{"compound": "amorphous Si30Ge20Se31Te19", "method": "r²SCAN+rVV10", "remark": "a learned potential made the glass", "⟨Z*⟩ of Ge [e]": 1.33, "⟨Z*⟩ of Se [e]": -1.57, "⟨Z*⟩ of Si [e]": 1.49, "⟨Z*⟩ of Te [e]": -1.28}
{"compound": "a-Pb6.8O63.3Bi3.5Al3.3Si23.2", "method": "r²SCAN+rVV10", "remark": "a learned potential made the glass", "⟨Z*⟩ of Al [e]": 2.79, "⟨Z*⟩ of Bi [e]": 3.43, "⟨Z*⟩ of O [e]": -1.83, "⟨Z*⟩ of Pb [e]": 2.74, "⟨Z*⟩ of Si [e]": 3.29}
{"compound": "a-Te-As-Se (26 at.% As and 24 at.% Se, balance Te)", "method": "r²SCAN+rVV10", "remark": "a learned potential made the glass", "⟨Z*⟩ of As [e]": 1.63, "⟨Z*⟩ of Se [e]": -1.38, "⟨Z*⟩ of Te [e]": -0.18}
{"compound": "amorphous niobium hafnium lanthanum oxide (Nb0.5Hf0.25La0.25O2.125)", "method": "r²SCAN+rVV10", "remark": "a learned potential made the glass", "⟨Z*⟩ of Hf [e]": 5.15, "⟨Z*⟩ of La [e]": 4.46, "⟨Z*⟩ of Nb [e]": 5.77, "⟨Z*⟩ of O [e]": -2.48}
{"compound": "a-B0.5N0.5:H (8 at.% H, mass density 2.975 g cm⁻³)", "method": "r²SCAN+rVV10", "remark": "a learned potential made the glass; the glass is under strong stress", "⟨Z*⟩ of B [e]": 2.07, "⟨Z*⟩ of H [e]": 0.21, "⟨Z*⟩ of N [e]": -2.09}
{"compound": "amorphous tantalum aluminum oxide (Ta0.51Al0.49O2.01)", "method": "r²SCAN+rVV10", "remark": "a learned potential made the glass", "⟨Z*⟩ of Al [e]": 3.10, "⟨Z*⟩ of O [e]": -2.13, "⟨Z*⟩ of Ta [e]": 5.40}
{"compound": "amorphous boron zinc silicon oxide (B0.42Zn0.4Si0.18O1.39)", "method": "r²SCAN+rVV10", "remark": "a learned potential made the glass", "⟨Z*⟩ of B [e]": 2.29, "⟨Z*⟩ of O [e]": -1.71, "⟨Z*⟩ of Si [e]": 3.23, "⟨Z*⟩ of Zn [e]": 2.10}
{"compound": "a-Hf22.8Y8.3Al6.8O49.7N12.4", "method": "r²SCAN+rVV10", "remark": "a learned potential made the glass", "⟨Z*⟩ of Al [e]": 2.86, "⟨Z*⟩ of Hf [e]": 4.69, "⟨Z*⟩ of N [e]": -2.97, "⟨Z*⟩ of O [e]": -2.46, "⟨Z*⟩ of Y [e]": 3.86}
{"compound": "a-Al26.5Hf6.3Zr6.3Y2.9O34.7N23.2", "method": "r²SCAN+rVV10", "remark": "a learned potential made the glass", "⟨Z*⟩ of Al [e]": 2.74, "⟨Z*⟩ of Hf [e]": 4.46, "⟨Z*⟩ of N [e]": -2.68, "⟨Z*⟩ of O [e]": -2.26, "⟨Z*⟩ of Y [e]": 3.80, "⟨Z*⟩ of Zr [e]": 4.56}
{"compound": "a-Si-Zr-La-O (cation ratio Si:Zr:La = 83:12:5)", "method": "r²SCAN+rVV10", "remark": "a learned potential made the glass", "⟨Z*⟩ of La [e]": 3.86, "⟨Z*⟩ of O [e]": -1.75, "⟨Z*⟩ of Si [e]": 3.31, "⟨Z*⟩ of Zr [e]": 4.29}
{"compound": "amorphous gallium germanium tungsten oxide (Ga0.51Ge0.29W0.2O1.945)", "method": "r²SCAN+rVV10", "remark": "a learned potential made the glass; the cells have voids", "⟨Z*⟩ of Ga [e]": 3.08, "⟨Z*⟩ of Ge [e]": 3.40, "⟨Z*⟩ of O [e]": -1.80, "⟨Z*⟩ of W [e]": 4.77}
{"compound": "a-Si29.3Ba13.2O28.7N28.7", "method": "r²SCAN+rVV10", "remark": "a learned potential made the glass", "⟨Z*⟩ of Ba [e]": 2.67, "⟨Z*⟩ of N [e]": -2.30, "⟨Z*⟩ of O [e]": -2.00, "⟨Z*⟩ of Si [e]": 3.01}
{"compound": "amorphous Hf55Al45 oxide", "method": "r²SCAN+rVV10", "remark": "a learned potential made the glass", "⟨Z*⟩ of Al [e]": 2.99, "⟨Z*⟩ of Hf [e]": 4.84, "⟨Z*⟩ of O [e]": -2.25}
{"compound": "amorphous silicon zirconium tantalum oxide (Si0.39Zr0.31Ta0.3O2.15)", "method": "r²SCAN+rVV10", "remark": "a learned potential made the glass", "⟨Z*⟩ of O [e]": -2.14, "⟨Z*⟩ of Si [e]": 3.71, "⟨Z*⟩ of Ta [e]": 5.51, "⟨Z*⟩ of Zr [e]": 5.00}
{"compound": "amorphous silicon sodium boron oxide (Si0.59Na0.33B0.08O1.465)", "method": "r²SCAN+rVV10", "remark": "a learned potential made the glass", "⟨Z*⟩ of B [e]": 2.03, "⟨Z*⟩ of Na [e]": 1.07, "⟨Z*⟩ of O [e]": -1.59, "⟨Z*⟩ of Si [e]": 3.07}
{"compound": "amorphous Si-Ca-Y-O (cation ratio Si:Ca:Y = 72:17:11)", "method": "r²SCAN+rVV10", "remark": "a learned potential made the glass", "⟨Z*⟩ of Ca [e]": 2.35, "⟨Z*⟩ of O [e]": -1.73, "⟨Z*⟩ of Si [e]": 3.18, "⟨Z*⟩ of Y [e]": 3.49}